Task: estimate the DD-r2SCAN result for Nb replacing Hf paired with an O vacancy in m-HfO2 (on the O site with 4 Hf neighbours at a mean 2.20 Å, net spin 1 μB at charge 0 and 2 μB at charge -1).
Answer: acceptor ionization energy (0/-) 4.99 eV and (0/-) CTL below the CBM 1.59 eV